## interstitial Re in amorphous TiB2, largest-void insertion with ionic relaxation, mean of the per-site values
r2SCAN results
remark: a learned potential made the glass
Bader charge of Re (at the easiest hop's saddle): -0.07 e
Bader volume of Re (at the easiest hop's saddle): 16.5 Å³
magnetic moment of Re (at the easiest hop's saddle): 0 μB
distance from Re to its nearest atom (at the easiest hop's saddle): 2.08 Å